hafnium silicate (I4<sub>1</sub>/amd), W substitutional on Si, 1 out of 8 by GGA-PBEsol → cell spin magnetic moment 2 μ_B
pyrochlore-type indium disilicate, Zn substitutional on In, 1 out of 8 by GGA-PBEsol → cell spin magnetic moment 1 μ_B, largest local spin magnetic moment μ<sub>spin</sub> 0.084 μ_B
beta-lithium orthotantalate, Ru substitutional on Ta, 1 out of 4 by DFT-LDA → cell spin magnetic moment 3 μ_B, largest local spin magnetic moment μ<sub>spin</sub> 1.773 μ_B
ordered Cd<sub>0.8</sub>Zn<sub>0.2</sub>S<sub>0.8</sub>Te<sub>0.2</sub> (R3m), Cu substitutional on Cd (site 4 of 4), 1 out of 16 by r²SCAN (remark: doubtful: the moment doesn't fit the electron count, so bands are partly filled on this k-mesh) → cell spin magnetic moment 0.556 μ_B, largest local spin magnetic moment μ<sub>spin</sub> 0.195 μ_B
CdNa<sub>2</sub>Br<sub>4</sub> (Cmmm), neutral vacancy on the Na sublattice, 28-atom simulation cell by GGA-PBEsol → cell spin magnetic moment 0.999 μ_B, largest local spin magnetic moment μ<sub>spin</sub> 0.089 μ_B
CuIrBa<sub>2</sub>O<sub>6</sub> (I4/m), K substitutional on Ba, 1 out of 6 by HSE (remark: not the ground state) → cell spin magnetic moment 11 μ_B, largest local spin magnetic moment μ<sub>spin</sub> 1.362 μ_B
In<sub>3</sub>NP<sub>2</sub> (P3m1), neutral vacancy on the N sublattice (site 2 of 2), 36-atom simulation cell by GGA-PBEsol → cell spin magnetic moment 0.902 μ_B, largest local spin magnetic moment μ<sub>spin</sub> 0.044 μ_B
Fr<sub>2</sub>AsCl<sub>5</sub> (I4mm), Te substitutional on Cl (site 2 of 2), 1 out of 20 by N12 → cell spin magnetic moment 1 μ_B, largest local spin magnetic moment μ<sub>spin</sub> 0.412 μ_B